Simulation summary

compound & method & result \\
\hline
CH3C(C)C(CH2)O* → CH3C(C)C(CH)O* + H* on Ru(0001) & rev-vdW-DF2 & C-H distance in the transition state (breaking bond) 1.71 Å; magnitude of the transition state's imaginary frequency (rigid slab) 800 cm-1; net Bader charge on the adsorbate in the transition state -1.10 e; zero-point correction to the forward barrier -0.17 eV \\
CHCHCHCHCC* + O* → CCHCHCHCC* + OH* on Mo(111) & rev-vdW-DF2 & C-H distance in the transition state (breaking bond) 1.39 Å; H-O distance in the transition state (forming bond) 1.28 Å; magnitude of the transition state's imaginary frequency (rigid slab) 1376 cm-1; net Bader charge on the adsorbate in the transition state -3.31 e; zero-point correction to the forward barrier -0.10 eV \\
CH3NCH* → CH3NC* + H* on Rh(111) & rev-vdW-DF2 & C-H distance in the transition state (breaking bond) 1.42 Å; magnitude of the transition state's imaginary frequency (rigid slab) 598 cm-1; net Bader charge on the adsorbate in the transition state -0.30 e; zero-point correction to the forward barrier -0.16 eV \\